* BaCrS2 in P4/nmm: r²SCAN cell volume per atom 24.4 Å^3/atom
* Sr3Fe2O5 in Immm, No. 71: r2SCAN+U magnetic moment per atom 0.00 μB/atom
* La2MnH7 in P3m1, No. 156: PBE cell volume per atom 12.8 Å^3/atom
* Rb2Mn4O3F9 in R3: r2SCAN+U cell volume per atom 14.6 Å^3/atom
* AcSn2Br7 in Cmc2_1, No. 36: r2SCAN+rVV10 cell volume per atom 31.6 Å^3/atom
* Zr3V2Sn3C in P63/mcm: r²SCAN ΔEf -0.58 eV per atom
* Li4TiS4 in P6_3mc, No. 186: r2SCAN+D4 magnetic moment per atom 0.00 μB/atom
* C16 Zr2Ni in I4/mcm, No. 140: r2SCAN+rVV10 D_calc 7.36 g/cm^3, energy relative to the most stable decomposition products -4 meV per atom, cohesive energy Ec 5.93 eV per atom, total DOS at the Fermi energy 0.94 per eV per atom; vs measured: density 7.234 g/cm³ (single crystal, 293 K)